DD-PBE0 on HSE06 geometries gives a substitutional Si impurity at the Al site adjacent to a substitutional C impurity at the O site in α-Al$_{2}$O$_{3}$ (R$\bar{3}$c, No. 167) (q = +1, S = 1, approximate C1 symmetry) (remark: such values missed their lab check; not corrected for spin contamination) a spin-spin contribution to the zero-field splitting D of 21992 MHz and an unsigned ZFS E value (electron spin dipolar term only) of 176 MHz.

DFT-HSE06 predicts that a substitutional Mg impurity at the Al site adjacent to a substitutional C impurity at the N site in w-AlN (charge state 0, S = 1, approximately Cs symmetry) (remark: such values missed their lab check; the ground state is unsure; not corrected for spin contamination; values under 150 MHz may be the supercell's) has a spin-spin contribution to the zero-field splitting D of 16978 MHz and an unsigned ZFS E value (electron spin dipolar term only) of 111 MHz.

DFT-HSE06 predicts that S on C's site next to a vacancy of Si in 4H-SiC (P63mc) (4H polytype, charge 0, spin 1, on the hexagonal site of C and the hexagonal site of Si, about Cs symmetry) (remark: such values missed their lab check; not corrected for spin contamination) has a spin-spin contribution to the zero-field splitting D of 1921 MHz and an unsigned ZFS E value (electron spin dipolar term only) of 242 MHz.

PBEsol on HSE06 geometries predicts that substitutional Li in C (Fd$\bar{3}$m, No. 227) (S = 3/2 center, net charge 0, symmetry ~C3v) (remark: such values missed their lab check; not corrected for spin contamination) has a spin-spin contribution to the zero-field splitting D of -212 MHz and an unsigned ZFS E value (electron spin dipolar term only) of 0.00 MHz.

DFT-HSE06 predicts that N on the O site adjacent to a substitutional Al impurity at the Si site in Si$_{2}$N$_{2}$O (Cmc2$_{1}$, No. 36) (q = 0, S = 1, approximate C1 symmetry) (remark: such values missed their lab check; not corrected for spin contamination) has a spin-spin contribution to the zero-field splitting D of 43645 MHz and an unsigned ZFS E value (electron spin dipolar term only) of 183 MHz.